First-principles data

Compound & Space group & Case & Method & Q_Bader(Be), site nearest the fault plane [e] & Nearest-neighbour distance of Be at the site closest to the fault plane [angstrom] & Q_Bader(Be), far from the fault [e] & Be nearest-neighbour distance far from the fault plane [angstrom] \\
\hline
InN & P63mc & Be on In's site at the I2 stacking fault on (0001), charge -1 & DFT-r2SCAN & 1.74 & 1.869 & 1.74 & 1.856 \\